According to r²SCAN, CsHf2N3 (R-3m) has a mass density of 9.52 g/cm³, an E_compound − E_competing phases of 62 meV/atom and a cohesive energy of the solid of 6.04 eV atom⁻¹.

At the r²SCAN level, Sr2Ni2GeP (P2_1) shows a mass density of 5.34 g/cm³, an E_compound − E_competing phases of 34 meV/atom, a cohesive energy of the solid of 4.11 eV atom⁻¹ and a DOS(E_F) of 0.64 per eV per atom.

According to GGA-PBEsol, KY4Th3As6Te2 (R-3m) has a mass density of 6.90 g/cm³, an E_compound − E_competing phases of 20 meV/atom and a DOS(E_F) of 0.35 per eV per atom.

According to r²SCAN, Ti2B3 (Cmcm) has a mass density of 4.56 g/cm³, an E_compound − E_competing phases of 1 meV/atom, a cohesive energy of the solid of 6.62 eV atom⁻¹ and a DOS(E_F) of 0.27 per eV per atom.

At the r²SCAN level, TlGaThSe4 (P4/nbm) shows a mass density of 6.89 g/cm³, an E_compound − E_competing phases of 101 meV/atom and a cohesive energy of the solid of 4.16 eV atom⁻¹.

According to r²SCAN, Fe5GeSi2 (Cmcm) has a mass density of 7.08 g/cm³, an E_compound − E_competing phases of 47 meV/atom, a cohesive energy of the solid of 4.72 eV atom⁻¹ and a DOS(E_F) of 0.36 per eV per atom.

At the r²SCAN level, AgAu2Sc2InO6 (C2/m) shows a mass density of 7.86 g/cm³, an E_compound − E_competing phases of 17 meV/atom and a cohesive energy of the solid of 5.14 eV atom⁻¹.

According to r²SCAN, GeWO4 (P213) has a mass density of 5.48 g/cm³, an E_compound − E_competing phases of 120 meV/atom and a cohesive energy of the solid of 5.76 eV atom⁻¹.

At the r2SCAN+rVV10 level, Ag2AuTaTe4 (P-42m) shows a mass density of 7.31 g/cm³, an E_compound − E_competing phases of 4 meV/atom and a cohesive energy of the solid of 3.73 eV atom⁻¹.

According to r²SCAN, Li4La3Ag4As6 (Cm) has a mass density of 6.20 g/cm³, an E_compound − E_competing phases of 7 meV/atom, a cohesive energy of the solid of 3.67 eV atom⁻¹ and a DOS(E_F) of 0.25 per eV per atom.

At the r²SCAN level, Pt6B (C2/c) shows a mass density of 19.50 g/cm³, an E_compound − E_competing phases of 40 meV/atom, a cohesive energy of the solid of 5.85 eV atom⁻¹ and a DOS(E_F) of 0.96 per eV per atom.

According to r2SCAN+rVV10, InTi3S6 (C2/m) has a mass density of 3.63 g/cm³, an E_compound − E_competing phases of 38 meV/atom, a cohesive energy of the solid of 4.99 eV atom⁻¹ and a DOS(E_F) of 0.40 per eV per atom.

According to r²SCAN, KGe2TaO7 (P-31c) has a mass density of 4.50 g/cm³, an E_compound − E_competing phases of 42 meV/atom and a cohesive energy of the solid of 5.60 eV atom⁻¹.

At the r²SCAN level, Hg3Ga2S6 (C2) shows a mass density of 5.91 g/cm³, an E_compound − E_competing phases of 24 meV/atom and a cohesive energy of the solid of 2.73 eV atom⁻¹.

At the r2SCAN+rVV10 level, Hg8ZnTe9 (C2) shows a mass density of 8.53 g/cm³ and a cohesive energy of the solid of 1.83 eV atom⁻¹.

At the r2SCAN+rVV10 level, K2PtTe2 (Immm) shows a mass density of 5.52 g/cm³, an E_compound − E_competing phases of -48 meV/atom and a cohesive energy of the solid of 3.51 eV atom⁻¹.

At the r2SCAN+D4 level, AlGeH3CO3 (R-3) shows a mass density of 2.68 g/cm³ and an E_compound − E_competing phases of 20 meV/atom.

At the r2SCAN+rVV10 level, Ta5S8 (C2/m) shows a mass density of 8.26 g/cm³, an E_compound − E_competing phases of 35 meV/atom, a cohesive energy of the solid of 6.32 eV atom⁻¹ and a DOS(E_F) of 0.19 per eV per atom.

According to r²SCAN, Er2OS2 (P2_1/c) has a mass density of 7.40 g/cm³ and an E_compound − E_competing phases of 16 meV/atom.

According to r²SCAN, Sc6Hf2N7 (P4_332) has a mass density of 6.55 g/cm³, an E_compound − E_competing phases of 22 meV/atom, a cohesive energy of the solid of 6.72 eV atom⁻¹ and a DOS(E_F) of 0.21 per eV per atom.

At the r²SCAN level, Cr2SnF7 (P2) shows a mass density of 4.38 g/cm³, an E_compound − E_competing phases of 75 meV/atom, a cohesive energy of the solid of 4.41 eV atom⁻¹ and a DOS(E_F) of 0.19 per eV per atom.

At the r²SCAN level, Ti10NbV17S48 (C2/m) shows a mass density of 3.53 g/cm³, a cohesive energy of the solid of 4.92 eV atom⁻¹ and a DOS(E_F) of 0.293 per eV per atom.

At the r²SCAN level, CaBiO(CO3)F (Pca2_1) shows a mass density of 5.79 g/cm³, an E_compound − E_competing phases of -11 meV/atom and a cohesive energy of the solid of 5.29 eV atom⁻¹. As measured, CaBiO(CO3)F (kettnerite, P4/nmm) has a density of 5.85 g/cm³ (X-ray cell).

At the r²SCAN level, Pt6InSb (Fm-3m) shows a mass density of 17.87 g/cm³, a cohesive energy of the solid of 5.20 eV atom⁻¹ and a DOS(E_F) of 0.415 per eV per atom.